DFT results

Crystal & Symmetry & Case & Theory & Result \\
\hline
wurtzite AlN & P63mc & Si on Al's site next to Y on Al's site, charge 0, spin 1/2, about C1 symmetry, nucleus: N with 1 Si at 1.81 Å and 3 Al at 1.90 to 1.96 Å, 1.81 Å from the atom with the most spin & HSE06 & a$_{iso}$(¹⁴N) 46.7 MHz; ¹⁴N anisotropic hyperfine constant b (A∥ = a + 2b) 2.73 MHz; C$_Q$(¹⁴N) 0.95 MHz; η$_Q$ 0.39; local spin population from Voronoi analysis 0.080 electrons; net s-electron spin within the atom's projector augmented-wave sphere 0.015 electrons \\
h-BN & P63/mmc & Al on B's site next to C on B's site, at the measured lattice, charge 0, spin 1/2, about C1 symmetry, nucleus: N with 1 C at 1.40 Å and 2 B at 1.43 to 1.46 Å, 1.4 Å from the atom with the most spin & DD-PBE0 on HSE06 geometries & a$_{iso}$(¹⁴N) -2.32 MHz; ¹⁴N anisotropic hyperfine constant b (A∥ = a + 2b) 1.58 MHz; C$_Q$(¹⁴N) 2.07 MHz; local spin population from Voronoi analysis 0.031 electrons \\
gallium nitride (GaN) & - & As$_\text{N}$–As$_\text{N}$ pair, charge +1, spin 1/2, about Cs symmetry, nucleus: N with 4 Ga at 1.92 to 1.96 Å, 3.32 Å from the atom with the most spin, mean of 2 alike & HSE06 & a$_{iso}$(¹⁴N) 10.5 MHz; ¹⁴N anisotropic hyperfine constant b (A∥ = a + 2b) 2.95 MHz; C$_Q$(¹⁴N) 0.34 MHz; η$_Q$ 0.29; local spin population from Voronoi analysis 0.058 electrons; net s-electron spin within the atom's projector augmented-wave sphere 0.004 electrons \\
β-silicon nitride & P6$_3$/m, No. 176 & C$_\text{Si}$–Hf$_\text{Si}$ pair, charge +1, spin 1/2, about C1 symmetry, nucleus: N with 2 Si at 1.70 to 1.71 Å and 1 Hf at 1.99 Å, 2.67 Å from the atom with the most spin & PBEsol on HSE06 geometries & a$_{iso}$(¹⁴N) 8.04 MHz; ¹⁴N anisotropic hyperfine constant b (A∥ = a + 2b) 7.91 MHz; local spin population from Voronoi analysis 0.152 electrons \\